Computed values

At the harmonic transition-state theory on r²SCAN+rVV10//rev-vdW-DF2 level, the elementary step *NH → *H + *N on Mo(111) (remark: the same calculation in rev-vdW-DF2 missed its lab check on barriers) shows a log10 kf(200 °C) in s⁻¹ of 6.4, a log10 kf(300 °C) in s⁻¹ of 7.6, a log10 kf(400 °C) in s⁻¹ of 8.5 and a 300 °C reverse rate constant per site at unit coverages, log10(k/s⁻¹) of 2.8.